We ran r2SCAN on Pd$_3$TeS$_2$ (R32, no. 155) and found that its DOS near E$_F$ (about ±0.4 eV) is 0.553 states/eV per atom.

When a neutral vacant zinc site (Va$_\text{Zn}$) in ZnRu$_5$Nb$_4$ (P4/mmm, no. 123) (40-atom supercell) is calculated with r2SCAN, the DOS near E$_F$ (about ±0.4 eV) is 0.913 states/eV per atom.

When bismuth at the germanium position (Bi$_\text{Ge}$) (site 1 of 3) in Au$_3$MgBa$_2$Ge$_4$ (P-4m2, no. 115) (on 1 of 16 sublattice sites) is calculated with HSE06, the DOS near E$_F$ (about ±0.4 eV) is 0.311 states/eV per atom.

We ran HSE06 on a neutral vacant boron site (Va$_\text{B}$) (site 1 of 2) in Co$_4$ScMgB$_4$ (P4/mmm, no. 123) (40-atom supercell) and found that its DOS near E$_F$ (about ±0.4 eV) is 0.236 states/eV per atom.